Calculated properties

Within PET-OMAD-S (machine-learned potential), Ga2Al2BP5 [R3m, no. 160] is found to have an elastic constant C44 of 43.17 GPa, a Poisson's ratio (Hill average) of 0.271, a Vickers hardness (empirical estimate) of 7.275 GPa, a longitudinal speed of sound in a polycrystal of 6.895 km/s, a transverse speed of sound in a polycrystal of 3.863 km/s and an elastic Debye temperature of 484.2 K. Within PET-OMat-S (machine-learned potential), Ti4P5 [I4/m, no. 87] is found to have an elastic constant C44 of 39.50 GPa, a Poisson's ratio (Hill average) of 0.254, a longitudinal speed of sound in a polycrystal of 6.816 km/s, a transverse speed of sound in a polycrystal of 3.914 km/s and an elastic Debye temperature of 508.1 K. Within SevenNet-l3i5 (machine-learned potential), MoCuAl2 [P4/mmm, no. 123] is found to have an elastic constant C44 of 78.56 GPa, a Poisson's ratio (Hill average) of 0.370, a longitudinal speed of sound in a polycrystal of 6.167 km/s, a transverse speed of sound in a polycrystal of 2.805 km/s and an elastic Debye temperature of 387.7 K. Pt4AuCu [P4/mmm, no. 123] was studied in PET-MAD-S 1.6 (machine-learned potential), where its elastic constant C44 equals 45.68 GPa, its Poisson's ratio (Hill average) equals 0.380, its longitudinal speed of sound in a polycrystal equals 3.745 km/s, its transverse speed of sound in a polycrystal equals 1.647 km/s and its elastic Debye temperature equals 223.9 K.